Calculated properties

With MACE-MPA-0 (machine-learned potential), we obtain for FePt3Pd2 (Pmmm) a frequency of the lowest Γ-point optical mode (negative values denote imaginary frequencies) of 32.07 1/cm.
Calculations on ordered Ge0.75Si0.25 (R3m) (-2.25% biaxial strain in the (0001) plane, other dimensions held) with Tersoff (force field) yield a frequency of the lowest Γ-point optical mode (negative values denote imaginary frequencies) of 123.9 1/cm.
With DFT-r2SCAN, we obtain for cubic Laves phase ZrW2 a frequency of the lowest Γ-point optical mode (negative values denote imaginary frequencies) of 141.1 1/cm.
Calculations on a free-standing 2D crystal of TiSSe (on the lattice of HfSSe) with DFT (LDA) yield a frequency of the lowest Γ-point optical mode (negative values denote imaginary frequencies) of 63.82 1/cm.
With DFT-PBE, we obtain for Co2PBr (P-6m2) (-1% biaxial strain in the (0001) plane) a frequency of the lowest Γ-point optical mode (negative values denote imaginary frequencies) of 31.82 1/cm.
With DFT-PBE, we obtain for ordered In0.5Al0.5Sb0.5As0.5 (R3m) (on the lattice of InGaSbAs) a frequency of the lowest Γ-point optical mode (negative values denote imaginary frequencies) of 47.07 1/cm.
Calculations on PbFCl-type yttrium oxide chloride (+1.5% biaxial strain in the (110) plane) with DFT-PBE yield a frequency of the lowest Γ-point optical mode (negative values denote imaginary frequencies) of 67.43 1/cm, a mean electronic dielectric constant ε_∞ of 4.209 and a polarization-averaged long-wavelength refractive index of 2.052.
Calculations on copper monoxide (CuO) (P4_2/mmc) (+2% uniaxial strain along [110], other dimensions held) with AM05 yield a frequency of the lowest Γ-point optical mode (negative values denote imaginary frequencies) of 160.5 1/cm.
Calculations on PbSiCSn (Pmm2) with PET-OMat-S (machine-learned potential) yield a frequency of the lowest Γ-point optical mode (negative values denote imaginary frequencies) of 44.54 1/cm.
Calculations on ordered Sc0.5Ga0.5N (R-3m) (+1% biaxial strain in the (0001) plane) with DFT-PBE yield a frequency of the lowest Γ-point optical mode (negative values denote imaginary frequencies) of 120.6 1/cm and a mean electronic dielectric constant ε_∞ of 9.199.
With rVV10, we obtain for B2NP (P-3m1) a frequency of the lowest Γ-point optical mode (negative values denote imaginary frequencies) of -671.7 1/cm.
With GFN1-xTB (tight binding), we obtain for B20 CoSi (P213) (+1% biaxial strain in the (001) plane) a frequency of the lowest Γ-point optical mode (negative values denote imaginary frequencies) of 160.1 1/cm.
Calculations on ordered AlP0.5As0.25Sb0.25 (R3m) with MACE-MPA-0 (machine-learned potential) yield a frequency of the lowest Γ-point optical mode (negative values denote imaginary frequencies) of 53.86 1/cm.
With Tersoff (force field), we obtain for α-cristobalite silicon(IV) oxide (P4_12_12) (-1% uniaxial strain along [001]) a frequency of the lowest Γ-point optical mode (negative values denote imaginary frequencies) of 33.08 1/cm.
Calculations on VCo2 (P-3m1) with PET-OMat-S (machine-learned potential) yield a frequency of the lowest Γ-point optical mode (negative values denote imaginary frequencies) of 67.38 1/cm.
Calculations on a sheet of HfSnTe4 with PET-MAD-S 1.6 (machine-learned potential) yield a frequency of the lowest Γ-point optical mode (negative values denote imaginary frequencies) of 39.71 1/cm.